Calculated properties

Ba₂₇O₂₆(O₂) (No. 139)
functional: r²SCAN
net magnetization: 0.0 Bohr magnetons per atom

CaNi7Al8 (R3m)
functional: r²SCAN
calculated density: 5.01 g cm⁻³
E_hull (compound itself excluded from the hull): 42 meV atom⁻¹
cohesive energy: 4.55 eV per atom
DOS at the Fermi level: 0.45 per eV per atom